Within DFT (r2SCAN), wurtzite AlN with 33.3% La on the cation sublattice ((0001) film, biaxial strain ε = -3%, one Al32La16N48 quasirandom cell, no domain walls) (remark: not checked against measurements) is found to have a C11 of 226 GPa, a C12 of 134 GPa, a C13 of 104 GPa, a C33 of 200 GPa and a C44 of 37 GPa. Within r2SCAN+rVV10, Sc-doped polar orthorhombic ZrO2 (Pca2₁) with Sc on 6.25% of cation sites and charge-compensating vacancies on 1.56% of O sites ((111) thin film under -2% epitaxial strain, equal biaxial, one Zr30Sc2O63 SQS supercell, single-domain, Cartesian 1 along the longest lattice vector of the polar cell, 3 along +P with fluorite as the zero of polarization) (remark: not checked against measurements) is found to have a C11 of 406 GPa, a C22 of 391 GPa, a C33 of 381 GPa, a C23 of 135 GPa, a C13 of 135 GPa and a C12 of 176 GPa. Al/F co-substituted polar orthorhombic Hf0.5Zr0.5O2, Al at 3.12% of the cation sublattice and F at 1.56% of the anion sublattice (at zero stress, single quasirandom Zr16Hf15AlO63F supercell without domain walls, tensor axes: 1 long axis, 3 along P (P = 0 in fluorite)) was studied in DFT (r2SCAN) (remark: not checked against measurements), where its C11 equals 342 GPa, its C22 equals 394 GPa, its C33 equals 392 GPa, its C23 equals 130 GPa, its C13 equals 98 GPa and its C12 equals 130 GPa. Within DFT (LDA), the polar o-phase of ZrO2 (Pca2₁) ((111) thin film under -3% epitaxial strain, equal biaxial, single-domain, Cartesian 1 along the longest lattice vector, 3 along +P with fluorite as the zero of polarization) (remark: not checked against measurements) is found to have a C11 of 460 GPa, a C22 of 408 GPa, a C33 of 347 GPa, a C23 of 136 GPa, a C13 of 155 GPa and a C12 of 210 GPa. Within DFT (r2SCAN), Ni-doped polar orthorhombic HfO2 (Pca2₁) with Ni on 6.25% of cation sites and charge-compensating vacancies on 3.12% of O sites (at zero stress, single quasirandom Hf30Ni2O62 supercell without domain walls, tensor axes: 1 long axis, 3 along P (P = 0 in fluorite)) (remark: not checked against measurements) is found to have a C11 of 356 GPa, a C22 of 384 GPa, a C33 of 399 GPa, a C23 of 132 GPa, a C13 of 110 GPa and a C12 of 139 GPa. wurtzite AlN co-doped with Mg (25% of cation sites) and W (8.33% of cation sites) (zero stress, one Al32Mg12W4N48 special quasirandom structure (SQS), single-domain) was studied in hybrid DFT (HSE06) (remark: not checked against measurements), where its C11 equals 298 GPa, its C12 equals 118 GPa, its C13 equals 102 GPa, its C33 equals 245 GPa and its C44 equals 93 GPa. Within r2SCAN+rVV10, polar orthorhombic HfO2 doped with 75% Zr (cation-site basis), dopant-ordered by filling adjacent cation planes perpendicular to the Pca2_1 c axis in turn (zero external stress, Zr24Hf8O64 periodic cell, one domain, index 1 for the long axis and 3 for the polar axis, pointing along P relative to fluorite) (remark: not checked against measurements) is found to have a C11 of 388 GPa, a C22 of 397 GPa, a C33 of 383 GPa, a C23 of 129 GPa, a C13 of 113 GPa and a C12 of 151 GPa. layer-ordered wurtzite AlN with La on 8.33% of cation sites, filling one basal plane after the next adjacent one (unstrained single-domain Al44La4N48 supercell) was studied in DFT (LDA) (remark: not checked against measurements), where its C11 equals 329 GPa, its C12 equals 133 GPa, its C13 equals 113 GPa, its C33 equals 313 GPa and its C44 equals 80 GPa.